We ran PBE on Cd2SSe (space group R-3m) (remark: doubtful) and found that its mean density of states in a window of roughly ±0.2 eV centred on EF is 0.105 states/eV per atom.
When Cu6GaBi (space group Pmm2) is calculated with revTPSS, the mean density of states in a window of roughly ±0.2 eV centred on EF is 0.288 states/eV per atom.
When AlSb (space group Cm) (initialized in the P1 phase) is calculated with LDA, the mean density of states in a window of roughly ±0.2 eV centred on EF is 0.480 states/eV per atom.
We ran r2SCAN on Ti3MoSi3Ge (space group Pmm2) (+0.8% (100) biaxial strain) and found that its mean density of states in a window of roughly ±0.2 eV centred on EF is 0.510 states/eV per atom, its elastic strain energy is 1.235 meV atom⁻¹ and its mean in-plane stress σ∥ (positive = tensile) is 1.687 GPa.
We ran rev-vdW-DF2 on TaWSe2Te2 (space group P3m1) ((0001)-plane biaxial strain: +3%, cell clamped out of plane) and found that its mean density of states in a window of roughly ±0.2 eV centred on EF is 0.520 states/eV per atom and its mean in-plane stress σ∥ (positive = tensile) is 4.670 GPa.
We ran PBEsol on La2AsO2 (space group I4/mmm) (remark: doubtful) and found that its mean density of states in a window of roughly ±0.2 eV centred on EF is 0.228 states/eV per atom.
We ran PBEsol on WNbS2Te2 (space group P-6m2) and found that its mean density of states in a window of roughly ±0.2 eV centred on EF is 0.664 states/eV per atom.
When Li3Mg2Bi2 (space group C2/m) is calculated with PBEsol, the mean density of states in a window of roughly ±0.2 eV centred on EF is 0.293 states/eV per atom.